Simulation summary

formula & symmetry & theory & calculated band gap [eV] \\
\hline
Al₃NAsSb & No. 156 & HSE03 & 0.00 \\